Calculations on the Ru-Ag-Co compound Ru2Ag2Co (R3m) (up-up-down spin configuration) with PBEsol yield a net magnetic moment μ of 0.10 μB/atom.